Simulation summary

* ordered Hf0.8Zr0.2Fe in P4/mmm: MACE-MPA-0 (machine-learned potential) ΔEf -0.29 eV/atom
* As2Cs4Zn in R-3m: r2SCAN+SOC (remark: doubtful: it includes the strain energy of another functional's geometry) ΔEf -0.60 eV/atom
* CaMgTeSO8 in P3m1: MACE-MPA-0+D3(BJ) (machine-learned potential) ΔEf -1.96 eV/atom
* pyrochlore O7Sc2Si2: WC ΔEf -3.20 eV/atom
* Ba6Se5 in C2/m: PET-OMAD-S (machine-learned potential) ΔEf -1.81 eV/atom
* AlGe4La2Ni3 in P-4m2: MACE-MPA-0 (machine-learned potential) ΔEf -0.70 eV/atom
* IrNb in Pnma: MACE-MPA-0 (machine-learned potential) ΔEf -0.47 eV/atom
* Al2AsGa3InN3P2 in P1: hybrid DFT (HSE06) (remark: doubtful: it includes the strain energy of another functional's geometry) ΔEf -0.28 eV/atom
* NiPd2Te6 in P-31m: hybrid DFT (HSE06) (remark: doubtful: it includes the strain energy of another functional's geometry) ΔEf -0.36 eV/atom
* CoNb2Ru5Ta2 in Cm: DFT (r2SCAN) ΔEf -0.28 eV/atom
* S2SeSn3Te3 in R3: MS-B86bl (remark: doubtful: it includes the strain energy of another functional's geometry) ΔEf -0.13 eV/atom
* Co2SnU2 in P4/mbm: DFT (PBEsol) ΔEf -0.16 eV/atom
* Pt5NiGeSi2 in Amm2: PET-OMat-S (machine-learned potential) ΔEf -0.50 eV/atom
* B2NiW2 in Immm: DFT (r2SCAN) ΔEf -0.46 eV/atom
* B6CaCrV in Imm2: DFT (PBEsol) ΔEf -0.55 eV/atom
* Ba2Bi2Sn in C2/m: r2SCAN+D3(BJ) (remark: doubtful: it includes the strain energy of another functional's geometry) ΔEf -0.84 eV/atom